First-principles data

Compound  Symmetry  System  Theory  Remark  Result
Mg<sub>2</sub>SiZn(010) surface  Amm2  7.8 Å film  DFT-HSE06  -  density of states within about 0.2 eV of the Fermi level 0.362 states/eV per atom
In<sub>2</sub>LaNi<sub>9</sub>(100) surface  P4/mbm  4.1 Å film  DFT-HSE06  -  density of states within about 0.2 eV of the Fermi level 0.337 states/eV per atom; spin polarisation near the Fermi level 22.55 %; largest spin moment on one atom 0.934 μB
Al<sub>2</sub>AsP  C2  neutral V<sub>P</sub> (site 1 of 3), 36-atom cell  DD-r2SCANH  doubtful: a hybrid seldom loses a moment, so this one has probably kept a false state from its start  theoretical widest gap near the Fermi level 1.112 eV; theoretical gap between filled and empty levels 0.000 eV; net spin moment of the cell 0.000 μB; largest spin moment on one atom 0.000 μB
Al<sub>3</sub>CoCuNi(110) surface  P4mm  6.1 Å film  DFT-HSE06  -  theoretical band gap 0.00 eV
Mg<sub>2</sub>Te<sub>3</sub>Zn(010) surface  Cc  6.7 Å film  DFT-r2SCAN  -  surface energy 0.36 J/m²
Sc3GaO  -  (110) film, about 13 Å thick (on the ordered crystal's own axes)  DFT (LDA)  -  density of states within about 0.2 eV of the Fermi level 0.893 states/eV per atom
Nb<sub>2</sub>O<sub>2</sub>S<sub>6</sub>TiV  C2/m  -  MS0  doubtful: it includes the strain energy of another functional's geometry  formation energy -1.41 eV per atom
Ba3FeRuO8  R3m  -  DFT-PBEsol  -  magnetic moment 0.37 μB per atom
GaNi<sub>2</sub>Sc  Fm-3m  Hf<sub>Sc</sub>, 1 in 8  TM  -  density of states within about 0.4 eV of the Fermi level 0.655 states/eV per atom
Sr2CaMg3  -  (110) film, about 9 Å thick (on the ordered crystal's own axes)  DFT-r2SCAN  -  density of states within about 0.2 eV of the Fermi level 0.943 states/eV per atom
CrW  -  (001) surface slab, about 13 Å thick ({110} on the underlying cubic axes), with Ti for the outermost Cr  DFT-PBEsol  -  mean distance to the nearest neighbour 2.588 Å; height between the outermost atoms 10.85 Å; distance from a replaced site to the nearest atom of the rest of the film 2.601 Å
As<sub>6</sub>GaIn<sub>6</sub>N  P1  neutral As<sub>In</sub> (site 3 of 6), 42-atom cell  DFT-HSE06  -  theoretical gap between filled and empty levels 0.000 eV